Calculated properties

Compound  Space group  Theory  Result
MgPd14Ga  P4/mmm  r2SCAN meta-GGA  interband ε2 (0.5 eV) 99; interband ε2 (0.75 eV) 68; interband ε2 (1 eV) 51; interband ε2 (1.25 eV) 35; interband ε2 (1.5 eV) 27; interband ε2 (2 eV) 18
HfIrMoTa  F-43m  r2SCAN meta-GGA  interband ε2 (0.5 eV) 36; interband ε2 (0.75 eV) 32; interband ε2 (1 eV) 36; interband ε2 (1.25 eV) 27; interband ε2 (1.5 eV) 28; interband ε2 (2 eV) 28
Mg2P6Pd21  Fm-3m  r2SCAN meta-GGA  interband ε2 (3 eV) 9.0; interband ε2 (5 eV) 6.0
Sr3Mg2Zn7  R-3m  r2SCAN meta-GGA  interband ε2 (3 eV) 6.2; interband ε2 (5 eV) 3.8